{"compound": "Tb(SO4)F·H2O", "space_group": "P21/c", "method": "r2SCAN meta-GGA", "occupation n_5d per Tb atom": 1.1, "occupied Tb 5d band centre relative to the VBM [eV]": -3.61, "occupation n_1s per H atom": 0.4, "occupied H 1s band centre relative to the VBM [eV]": -6.34, "occupation n_3p per S atom": 1.2, "occupied S 3p band centre relative to the VBM [eV]": -6.02}
{"compound": "V3AuN", "space_group": "Pm-3m", "method": "r2SCAN meta-GGA", "reflectance dip wavelength [nm]": 450, "reflectance at the local minimum of the reflection spectrum [%]": 48}
{"compound": "tetragonal In1 Pt9 Zn2", "space_group": "#123", "method": "r2SCAN meta-GGA", "⟨ε2^inter⟩ (800–2500 nm)": 31}
{"compound": "Sr2MgGe2O7", "space_group": "P-421m", "method": "HSE06 hybrid DFT", "computed direct band gap [eV]": 5.58, "computed band gap including spin-orbit coupling [eV]": 5.49}
{"compound": "trigonal At1 Bi1 Mg1 O6", "space_group": "#149", "method": "r2SCAN shifted to the HSE06 gap", "refractive index at 589 nm (E ⊥ c)": 2.50, "refractive index nc at 589 nm": 2.25}
{"compound": "monoclinic Nb1 P12 Ru2", "space_group": "#15", "method": "HSE06 hybrid DFT", "computed VBM–CBM gap [eV]": 0.00}
{"compound": "monoclinic Ho1 Na2 S4 Tm1", "space_group": "#10", "method": "HSE06 hybrid DFT", "remark": "4f levels left out", "computed VBM–CBM gap [eV]": 3.24}
{"compound": "monoclinic C4 I2 O4 Ru1", "space_group": "#15", "method": "r2SCAN + SOC", "spin-splitting energy ΔE (VB) [meV]": 0.00, "spin-splitting parameter α of the valence band [eV Å]": 0.00, "conduction-band spin splitting [meV]": 0.00, "spin-splitting parameter α of the conduction band [eV Å]": 0.00}